DFT results

Compound  Space group  Functional  Mixing enthalpy with respect to P3m1 SbSeCl and P3m1 SbSeBr [meV atom⁻¹]
ordered SbSeBr$_{0.5}$Cl$_{0.5}$  No. 6  rev-vdW-DF2  1.423